Within AM05, the (100) surface of HfNb3Ti2C6 (C2/m) (13.3 Å film) is found to have a work function of 3.70 eV.
Within PBE, the (11-20) surface of SiPb (P63mc, hexagonal) (6.6 Å film) is found to have a work function of 4.81 eV.
Within PW91, the (1 1 0) surface of CaF2-type cobalt disilicide (9.4 Å film) is found to have a work function of 4.89 eV. Experimentally, CoSi2 (Fm-3m) has a work function of 4.4 eV.
Within PBE, a 2D form of NbWTe4 (remark: doubtful) is found to have a work function of 4.95 eV.